Calculations on the gas-phase ligand exchange Rh(Me-amd)(CO)2 + GeH4 → RhH(CO)2 + GeH3N(C(CH3)(NCH3))(CH3) (Me-amd: N,N'-dimethylacetamidinate) with ωB97M-V//ωB97X-D3(BJ) yield an Eckart tunneling coefficient of the highest-lying transition state at 100 °C of 1, an Eckart tunneling coefficient of the highest-lying transition state at 200 °C of 1, an Eckart tunneling coefficient of the highest-lying transition state at 300 °C of 1 and an Eckart tunneling coefficient of the highest-lying transition state at 400 °C of 1.

Calculations on F on O's site next to Si on La's site in hexagonal La2O3 (P-3m1) (charge +1, spin 1/2, on the O site with 6 La at a mean 2.73 Å, about C1 symmetry) with DD-PBE0 on HSE06 geometries (remark: this charge is never the stable one; the cell is far too small for this state) yield a net spin magnetization summed over all F sites of 0.00 electrons, a net spin magnetization summed over all La sites of 0.55 electrons, a net spin magnetization summed over all O sites of 0.45 electrons and a net spin magnetization summed over all Si sites of 0.00 electrons.

Calculations on the F-Ca pair (F<sub>i</sub>–Ca<sub>Hf</sub>) in monoclinic HfO<sub>2</sub> (#14) (M<sub>tot</sub> = 1 μ_B at q = -2, M<sub>tot</sub> = 0 μ_B at q = -3, metastable state at q = -2) with HISS (remark: one charge is never the lowest (negative U); such values missed their lab check) yield a FWHM at 0 K of the luminescence from electron capture by a centre of charge -2 of 0.64 eV.

With rev-vdW-DF2, we obtain for CH<sub>3</sub>O on CH<sub>2</sub>CHCHCH<sub>2</sub>-precovered Ru(0001) (2.0 CH<sub>2</sub>CHCHCH<sub>2</sub>/nm²) (simulation cell of 1.02 nm² in the surface plane) (remark: this method missed its lab check on clean surfaces) a formation energy taking CH<sub>4</sub>(g), H<sub>2</sub>O(g) and H<sub>2</sub>(g) as reference states of 0.56 eV and a change in adsorption energy relative to the clean surface (positive = weaker binding) of 0.22 eV.

Calculations on a Zn atom (bonded to 4 O at 1.95 to 2.04 Å) in amorphous oxide with a metal composition of In:Ga:Zn = 2:1:3 (pristine, quenched model 6) with r²SCAN (remark: such values missed their lab check; a learned potential made the glass) yield a zinc-67 quadrupolar coupling C_Q of 19.8 MHz and an asymmetry parameter of the nuclear quadrupole interaction of 0.54.

Calculations on the reaction SiH2Cl2(g) + Cl* → H* + SiHCl3(g) (exchange with a surface group; the two bonds swap partners) at a surface Ge atom on Cl-covered Ge(001)-2×1 (2.56 nm² cell) with transition-state theory on r2SCAN+rVV10 (remark: not checked against measurements) yield a base-10 logarithm of the per-site rate (s⁻¹, per free site) of barrier crossing from the gas at 1 Torr and 300 °C of -8.8, a base-10 logarithm of the per-site rate (s⁻¹, per free site) of barrier crossing from the gas at 1 Torr and 400 °C of -7.2, a base-10 logarithm of the per-site rate (s⁻¹, per free site) of barrier crossing from the gas at 1 Torr and 500 °C of -6.1, a log10(k/s⁻¹) from the adsorbed state at 300 °C of 0.7, a log10(k/s⁻¹) from the adsorbed state at 400 °C of 2.4 and a log10(k/s⁻¹) from the adsorbed state at 500 °C of 3.6.

Calculations on polar Pca2₁ ZrO<sub>2</sub> with cation-site fractions of 6.25% Sr and 6.25% W (fully relaxed at zero stress, one Zr<sub>28</sub>Sr<sub>2</sub>W<sub>2</sub>O<sub>64</sub> special quasirandom structure, uniform switching path that exchanges the polar and spacer layers) with GGA-PBEsol (remark: not checked against measurements) yield an energy barrier to polarisation reversal, ΔE<sub>b</sub> of 21.1 meV per formula unit, a total energy change on polarization reversal with the dopant configuration frozen of -5.8 meV per formula unit and a spontaneous polarization P<sub>s</sub> (half the switched charge along c) of 52.6 μC/cm2.

Calculations on an In atom (neighbours O at 2.11, 2.12, 2.21 and 2.22 Å; H at 1.79 Å; nearest metal In at 3.24 Å; 1.79 Å from the defect) at an O vacancy holding two H (charge +2; as one H on metal and a hydroxyl; the missing O was bonded to 4 In; nearest metals In at 1.9 Å, In at 2.4 Å, In at 2.5 Å, In at 2.9 Å and Zn at 3.5 Å) in amorphous ternary oxide containing indium and zinc in a mole ratio of 2 to 1 with r²SCAN (remark: not checked against measurements; a learned potential made the glass; without the cell's charged background, about 0.2 eV higher per unit of positive charge; with the core hole its sign may differ) yield an initial-state In 1s binding energy relative to the average for indium in the defect-free film of 0.44 eV and an initial-state In 1s core-level shift (CLS) from the same atom's binding energy in the pristine structure of 0.68 eV.